formula	symmetry	case	theory	remark	result
the first transition state in the aqueous cleavage of the Si-Si bond of SiH(OH)2-SiH3 (a cluster model of silicon) by HF with H3O⁺	-	3 further explicit waters, etchant at 1 mol/L, its parts already together, associative path; at this point: Si-F forms and 2 H transfers	ωB97M-V/SMD//B3LYP-D4	-	Si-Si Wiberg bond order (bond to the leaving group) 0.92; intrinsic atomic orbital charge on the central Si 1.25 e; intrinsic atomic orbital charge on the leaving Si 0.29 e; Si-F Wiberg bond order (forming bond) 0.29
non-crystalline Ga-Zn oxide of metal composition Ga:Zn = 1:5	-	Zn atom (bonded to 4 O at 1.90 to 2.07 Å) (the lower in coupling of 2 such), defect-free quenched configuration #3	r2SCAN with semicore states	such values missed their lab check; a learned potential made the glass	quadrupole coupling C_Q of ⁶⁷Zn 21.9 MHz
silicon (100) surface in the 2×1 reconstruction with one hydrogen atom bonded to each dimer atom	-	O atom (in C4H10O2Sb; bonded to C and Sb; one of 2 alike) of the adsorbed product of the step Si-H* + Sb(OEt)3 → Si-Sb(OEt)2* + EtOH, coverage 0.85 × 10¹⁴ cm⁻²	HSE06 ΔSCF on r2SCAN+rVV10 geometries	its lab check passed, but had no case like this; the product may have lower forms; less sure, as electrons probably drifted into a level that the hole pulls down	core-level O 1s binding energy (from the vacuum level of the adsorbate-free surface, calibrated to one measured line) 535.62 eV
gaseous NH	-	name: imidogen	binary-encounter-Bethe (BEB) theory on G0W0 levels//ωB97X-D3(BJ)	not checked against measurements	electron energy at the peak of the ionization cross section 86 eV
AlN	F-43m	Zn on Al's site at the intrinsic stacking fault on (111), charge -1	PBEsol on rescaled r2SCAN geometries (VASP)	not checked against measurements; uncertain by about 0.02 eV from the potential step across the fault	segregation energy (on the site nearest the fault plane, negative if bound, from the side of the polar fault on which the guest's energy is lower) 0.379 eV; segregation energy (on the lowest site near the fault, negative if bound, from the side of the polar fault on which the guest's energy is lower) -0.003 eV
GaN	-	niobium incorporated on the gallium sublattice, most stable configuration of each charge state	HSEsol	not checked against measurements	lowest principal value of the elastic dipole (positive if it expands the crystal) (charge +1, Fermi level at the valence band top) 2.4 eV; middle principal value of the elastic dipole (positive if it expands the crystal) (charge +1, Fermi level at the valence band top) 8.8 eV; highest principal value of the elastic dipole (positive if it expands the crystal) (charge +1, Fermi level at the valence band top) 11.4 eV
WCl5/Ge(100)-(2×1)-H (one H bonded to each dimer atom)	-	adsorbed without dissociation, 0.78/nm²	ωB97M-V//r2SCAN+rVV10	not checked against measurements	adsorption energy (negative if bound) -0.96 eV
adsorbed Si3H8 splitting into adsorbed SiH3SiH2 and adsorbed SiH3 on the Si-terminated (111) facet of NiSi2, precovered with 1.7 PF3 nm⁻²	-	surface cell area 1.15 nm²	r2SCAN+rVV10//rev-vdW-DF2	the same calculation in rev-vdW-DF2 missed its lab check on clean surfaces' barriers; only an estimate, as no saddle converged	activation barrier from the adsorbed reactant 0.82 eV; energy of the transition state less that on the clean surface, both relative to the gas -0.10 eV
W_Ga defect near the interface between amorphous Al2O3 and the amorphous InGa3Zn2O8 beneath it	-	0.6 Å into the amorphous InGa3Zn2O8 from interface 1, at a site bonded to 4 O, Fermi level at the VBM of amorphous InGa3Zn2O8, against bcc W and α-Ga	HSE	one site in one model; includes a wider rearrangement of the stack; a lower state of another sort isn't counted; not converged with the cell's size; a hybrid's energy for a metal is a doubtful reference; not checked against measurements	formation energy (charge +3) -8.50 eV
NiCl adsorbed on (111)-oriented, Ni/Si-terminated NiSi after prior adsorption of 6.9 Cl atoms per nm²	-	surface cell area 1.16 nm²	r2SCAN+rVV10//rev-vdW-DF2	the same calculation in rev-vdW-DF2 missed its lab check on clean surfaces; the layer rearranges into a higher form than its reference, and a lower one may exist	formation energy (against Ni(s), HCl(g) and H2(g)) -0.87 eV; change in adsorption energy from the clean surface (positive if weaker) 1.19 eV
interstitial F at the metastable form of the coincidence interface of Si-terminated NiSi2(111) with N-terminated TiN(111)	-	one solute per 0.88 nm² of interface, lattice-matched at 7:12 surface cells with a 10.9° twist, mismatch strain of -2.8% and -2.8% taken up by TiN	GGA-PBEsol	not checked against measurements; an idealized interface, with no sites tried inside the TiN; the clean interface may be only metastable	segregation energy from an interstitial site in bulk NiSi2 (negative if bound) (most stable site) -1.60 eV
Cu	Fm-3m	randomly placed Ru atoms on Cu sites, 5.8 per 100 lattice sites, atoms at rest, averaged over directions	LDA + Kubo-Greenwood on PBEsol geometries	-	residual resistivity 57.2 μΩ cm; residual resistivity per defect concentration 9.9 μΩ cm per % of sites